Computed values

Q: What does r2SCAN meta-GGA give for an ordered alloy with Si on 1 of 8 Ga sites in GaAs (F-43m) (neutral Ga7SiAs8 cell of symmetry F-43m, in tension along [111], other stresses relaxed)?
A: The bond distance r_Ga–As (bond with the largest elongation, ε_tensile = 12.5%) is 2.727 Å, the bond distance r_Ga–As (bond with the largest elongation, ε_tensile = 15%) is 2.814 Å, the bond distance r_Ga–As (bond with the largest elongation, ε_tensile = 17.5%) is 2.948 Å, the bond distance r_Ga–As (bond with the largest elongation, ε_tensile = 18.8%) is 3.006 Å and the bond distance r_Ga–As (bond with the largest elongation, ε_tensile = 20%) is 3.329 Å.